DFT results

Crystal & Space group & System & Functional & Remark & Result \\
\hline
calcium iron oxide (Ca$_2$Fe$_7$O$_{11}$) & C2/m, No. 12 & (001) facet, O termination above Fe, from the bulk band edges & HSE06 & - & ionization potential (IP) 5.26 eV \\
strontium vanadium nitride (Sr$_2$VN$_3$) & C2/c, No. 15 & nitrogen self-interstitial & HSE06 & further charges may be stable & (3+/+) transition level above the valence band 0.28 eV; (3+/+) transition level below the conduction band 2.26 eV; (+/0) donor level above the valence band 0.90 eV; (+/0) donor level below the conduction band 1.64 eV; (0/−) acceptor level above the valence band 2.01 eV; (0/−) acceptor level below the conduction band 0.52 eV \\
Ag$_2$SnTe$_2$Se & Cmc2$_1$, No. 36 & (100) facet, Te termination above Ag & r²SCAN+rVV10 & - & mean tensile surface stress (τ$_{11}$ + τ$_{22}$)/2 0.1 N/m \\
sphalerite (zinc monosulfide) & - & hydrogen at an interstitial site & r2SCAN & - & (+/−) transition level above the valence band 1.70 eV \\
orthorhombic yttrium tungstate & - & oxygen self-interstitial & r²SCAN with HSE06 band edges & - & ZPL for capture of a valence-band hole (initial charge state -1) 3.43 eV; reorganization energy for hole capture by the q = -1 defect 2.40 eV; average phonon energy ⟨ħω⟩ for hole trapping at a defect of charge -1 34 meV; lower bound on the HR factor for hole capture at charge -1 70.3; classical barrier ΔE$_b$ for non-radiative hole capture in the -1 charge state 0.11 eV; PL band maximum ħω_max for radiative capture of a VBM hole in charge state -1 1.02 eV \\
Ba$_2$AgTeO$_6$ & I4/m, No. 87 & (112) facet, O termination above O and O, from the bulk band edges & r2SCAN & - & CBM depth below vacuum 5.72 eV \\
wurtzite-stannite Ag$_2$HgSnSe$_4$ & - & silver vacancy diffusion, path: the easiest & r²SCAN+rVV10 on a learned potential's paths & - & diffusion barrier 0.60 eV \\
zinc-blende GaP & F-43m & Si on Ga's site & r²SCAN with HSE06 band edges & - & photoluminescence linewidth at 300 K for recombination of a valence-band hole with the defect in charge state 0 0.24 eV \\